DFT results

We ran HSE06 ΔSCF on r²SCAN geometries on a Zn atom (neighbours O at 1.85, 1.92, 2.02 and 2.19 Å; nearest metal Zn at 2.76 Å; 2.3 Å from the defect) at an O vacancy (charge +2; the missing O was bonded to 2 In and 2 Zn; nearest metals In at 2.0 Å, Zn at 2.2 Å, Zn at 2.3 Å, Ga at 3.4 Å and Ga at 3.8 Å) in a-InGaZnO4 at a low density of 5.24 g/cm³ (remark: not checked against measurements; a learned potential made the glass; includes a lasting rearrangement of the glass; without the cell's charged background, about 0.2 eV higher per unit of positive charge) and found that its Zn 2p core-level binding energy shift relative to the Zn average in the defect-free film is 0.86 eV.